Simulation summary

- m-hafnium(IV) oxide, H_i–Si_Hf center, charge -1: r2SCAN (remark: such values missed their lab check, which had only other elements) initial-state Hf 4f BE shift vs. pristine bulk (one atom at 3.4 Å from the defect center, lower-valued of 2 distinct environments there) -0.33 eV, initial-state chemical shift of the hafnium 4f binding energy, referenced to the perfect lattice, for the atom with the higher value of 2 distinct kinds lying 3.4 Å from the centre of the defect 0.06 eV, Hf 4f binding-energy shift from the defect-free crystal in the initial-state approximation (average of 2 atoms 3.5 Å from the defect center) -0.38 eV, initial-state ΔBE(Hf 4f) vs. defect-free crystal (single atom at r = 3.6 Å from defect center) -0.39 eV